- cubic NiFr$_{2}$Cl$_{6}$ (space group No. 225), (110) face, 10.9 Å film: EV93 electron affinity 5.51 eV
- monoclinic ThNa$_{2}$K$_{2}$O$_{4}$ (space group No. 12), (001) face, 7.1 Å film: DFT (PBEsol) electron affinity 1.03 eV
- BaCaGe (space group Pnma), (100) surface, 4.2 Å film: WC electron affinity 0.72 eV
- monoclinic Al$_{2}$Ga$_{3}$NP$_{4}$ (space group No. 8), (010) face, 7.5 Å film: DFT (LDA) electron affinity 4.27 eV
- trigonal Cu$_{2}$CaS$_{2}$ (space group No. 164), (11$\bar{2}$0) face, 7.7 Å film: EV93 electron affinity 2.28 eV
- orthorhombic SnZnCa (space group No. 62), (001) face, 4.0 Å film: HSEsol electron affinity 2.27 eV
- monoclinic BiCuBaTe$_{3}$ (space group No. 11), (010) face, 8.8 Å film: hybrid DFT (HSE06) electron affinity 3.13 eV
- trigonal TlBeSbCl$_{6}$ (space group No. 143), sheet, 1 layer: HSE12s (remark: doubtful) electron affinity 1.54 eV